YSc2In2N5 (R3m), uniaxially strained by +0.75% along [0001] | PBEsol | volume 12.4 Å³ per atom
BaSrIn4O8 (Pm), at 12 GPa | PBEsol | mean electron mass 0.33 electron masses